When C on O's site next to F on O's site in monoclinic HfO2 (P21/c) (in its lowest form at each charge) is calculated with DFT-HSE06 (remark: the pair may not be bound; the supercell may bias an open shell's anisotropy; not checked against measurements), the shift of the defect formation energy on -1.5% hydrostatic volume change, q = +4, Fermi level pinned at the valence band maximum is 7 meV, the shift of the defect formation energy on +1.5% hydrostatic volume change, q = +4, Fermi level pinned at the valence band maximum is -78 meV, the ΔE_form (-2% biaxial strain, (001) plane, q = +4, E_F at VBM) is -92 meV, the ΔE_form (+2% biaxial strain, (001) plane, q = +4, E_F at VBM) is -239 meV, the formation energy relative to the unstrained crystal at -1% strain under [100] uniaxial stress, charge +4, Fermi energy at the valence band edge is -75 meV and the formation energy relative to the unstrained crystal at +1% strain under [100] uniaxial stress, charge +4, Fermi energy at the valence band edge is 56 meV.